Simulation summary

[RPBE+D3] ordered Sn₀.₅Si₀.₅O₂ in P2₁/c: calculated minimum vertical band gap = 1.995 eV
[WC] AuAg₉In₂ in P4/mmm (remark: doubtful): density of electronic states g(E) within roughly 0.4 eV on either side of the Fermi level = 0.262 states/eV per atom